Computed values

We ran MACE-MPA-0 (machine-learned potential) on Mg4SnSiO8 (C2/m) and found that its enthalpy of formation is -2.6 eV per atom.
When AlLiS2 (P3m1, #156) is calculated with PET-MAD-S 1.6 (machine-learned potential), the enthalpy of formation is -1.3 eV per atom.
When Al3ScO6 (R-3, #148) is calculated with SevenNet-l3i5 (machine-learned potential), the enthalpy of formation is -3.0 eV per atom.
When Ge3Si3N8 (P-6) is calculated with DFT (PBEsol), the enthalpy of formation is -0.7 eV per atom.
We ran DFT (PBEsol) on W2SeS6O3 (Cmmm) and found that its enthalpy of formation is -0.4 eV per atom.
When Mg2SiGeO6 (R3, #146) is calculated with MACE-MPA-0 (machine-learned potential), the enthalpy of formation is -2.6 eV per atom.
When Na2YAuCl6 (Fm-3m) is calculated with revPBE, the enthalpy of formation is -1.6 eV per atom.
When Cd2PCl (P3m1, #156) is calculated with DFT (r2SCAN), the enthalpy of formation is -0.5 eV per atom.
When ordered In1.5Ga0.5O3 (R3, #146) is calculated with DFT (PBE), the enthalpy of formation is -1.6 eV per atom.
We ran r²SCAN+rVV10 on ZrSiO4 (P21212, #18) (remark: doubtful: it includes the strain energy of another functional's geometry) and found that its enthalpy of formation is -3.2 eV per atom. As measured, ZrSiO4 (zircon, I41/amd) has a formation enthalpy of -2033.4 kJ/mol, or -3.5125 eV/atom (298 K).
When TiVSi4 (Amm2, #38) is calculated with AM05 (remark: doubtful: it includes the strain energy of another functional's geometry), the enthalpy of formation is -0.6 eV per atom.
When Mn2OF3 (Imma) is calculated with PBE+U, the enthalpy of formation is -2.6 eV per atom.
We ran DFT (PBEsol) on InCuNi (P63/mmc, #194) and found that its enthalpy of formation is 0.1 eV per atom.
We ran DFT (PBE) on Heusler FeNi2Si (Fm-3m, #225) and found that its enthalpy of formation is -0.3 eV per atom.
We ran MACE-MPA-0 (machine-learned potential) on AlP2N3 (P3m1) (remark: doubtful: it includes the strain energy of another functional's geometry) and found that its enthalpy of formation is -0.1 eV per atom.
We ran PBE+U on Sb2Ni2Ga2O9 (Pbam, #55) and found that its enthalpy of formation is -1.6 eV per atom.
When ordered AuIn1.25Ga0.75 (P-43m, #215) is calculated with DFT (r2SCAN), the enthalpy of formation is -0.2 eV per atom.
When HfZrSi2 (P4/mmm) is calculated with DFT (PBE), the enthalpy of formation is -0.6 eV per atom.
When Mo4NbTi (P2/m, #10) is calculated with DFT (r2SCAN), the enthalpy of formation is -0.1 eV per atom.
We ran DFT-LDA on rutile NbO2 and found that its enthalpy of formation is -3.0 eV per atom. Measurements on NbO2 (P42/mnm) find a formation enthalpy of -797 kJ/mol (rutile type).
We ran MACE-MPA-0 (machine-learned potential) on BaReSbBi (I4/mmm, #139) and found that its enthalpy of formation is 0.0 eV per atom.
When CoErKS3 (Cmcm, #63) is calculated with DFT (PBE), the enthalpy of formation is -1.6 eV per atom.
When K4NCl (P-6m2, #187) is calculated with vdW-DF (remark: doubtful: it includes the strain energy of another functional's geometry), the enthalpy of formation is -0.5 eV per atom.
When Ti3CN2 (Immm, #71) is calculated with revPBE (remark: doubtful: it includes the strain energy of another functional's geometry), the enthalpy of formation is -1.5 eV per atom.